## MgAl2GeN4 [Pmn21], temperature: 300
Boltzmann equation in PET-MAD, on a structure that the potential relaxed and DFT didn't results
MLIP-BTE ⟨κ_lat⟩ at 300 K: 85.69 W/(m·K)
lattice thermal conductivity along the most conductive direction at 300 K from the Boltzmann transport equation with a machine-learned potential: 87.65 W/(m·K)
lowest principal lattice thermal conductivity (LTC) at 300 K from a phonon BTE calculation with a machine learning potential (MLP): 83.90 W/(m·K)
ratio of κ_L along the most conductive direction to that along the least conductive at 300 K (Boltzmann transport, ML interatomic potential): 1.04
mean lattice contribution to the thermal conductivity at 300 K with all elements monoisotopic (Boltzmann equation, machine-learnt potential): 93.55 W/(m·K)
mean relative phonon linewidth at 300 K (BTE, machine-learning potential): 0.30 %